Simulation summary

tin(IV) sulfide, atomically thin sheet, +1% biaxial strain in its plane | PBEsol | ionisation energy: 6.8 eV
Ge2SeTe, atomically thin sheet, +1.5% uniaxial strain along a shortest lattice vector | HSE06 (remark: doubtful) | ionisation energy: 4.4 eV
Sn4Se3Te, sheet, +0.75% biaxial strain in its plane | HSE06 | ionisation energy: 4.7 eV
W2S2SeTe, atomically thin sheet | r2SCAN (remark: doubtful) | ionisation energy: 5.6 eV
HgSnSe2, atomically thin sheet | PBEsol (remark: doubtful) | ionisation energy: 4.8 eV
ScAlCl6, sheet, +1.5% biaxial strain in its plane | HSE06 | ionisation energy: 9.1 eV
Bi2O2ClBr, atomically thin sheet, +2% biaxial strain in its plane | LDA | ionisation energy: 7.4 eV
MoWO6, atomically thin sheet, -0.8% biaxial strain in its plane | r2SCAN (remark: doubtful) | ionisation energy: 8.5 eV
PbFI, atomically thin sheet | HSE06 | ionisation energy: 7.2 eV
magnesium iodide, atomically thin sheet | LDA | ionisation energy: 6.5 eV
zirconium triselenide, atomically thin sheet | SCAN | ionisation energy: 5.7 eV
Ge2Bi2S5, atomically thin sheet, on the lattice of Ge2Bi2Se5 | revTPSS | ionisation energy: 6.0 eV